Formula & System & Theory & Remark & Spin-up areal resistance [fΩ m²] & Spin-resolved specific resistance (spin down) [fΩ m²] \\
\hline
bcc Mo Σ7(321)[-111] symmetric tilt GB with Mn solute & sitting substitutionally on Mo positions, solute excess counted as 2.69 solute atoms per nm² & LDA + Landauer transport & the same calculation in r2SCAN missed its lab check on pure metals' clean boundaries; the solute changed the boundary's structure; the functionals differ widely on the added resistance; what a magnetic solute adds depends strongly on the functional; the functionals differ on the solute's moment; may not be converged; its magnetic state is unsure & 1.48 & 1.48 \\
Co-containing Σ7 (0001) CSL twist boundary in hcp Ru & sitting substitutionally on Ru positions, solute excess counted as 0.75 solute atoms per nm² & r2SCAN + Landauer transport & this method missed its lab check on pure metals' clean boundaries; what a magnetic solute adds depends strongly on the functional; the functionals differ on the solute's moment; may not be converged & 1.26 & 1.25 \\
Mn impurity in a Σ3 [1-10](112) symmetric tilt boundary of FCC Cu & sitting substitutionally on Cu positions, solute excess counted as 6.39 solute atoms per nm² & r2SCAN + Landauer transport & this method missed its lab check on pure metals' clean boundaries; what a magnetic solute adds depends strongly on the functional; may not be converged & 0.221 & 0.872 \\